DFT results

non-crystalline InGaZnO₄, O atom (bonded to 1 Ga and 3 Zn at 1.83 to 2.13 Å), defect-free quenched configuration #5 by r2SCAN with semicore states (remark: such values missed their lab check; a learned potential made the glass) -> ¹⁷O C_Q -4.02 MHz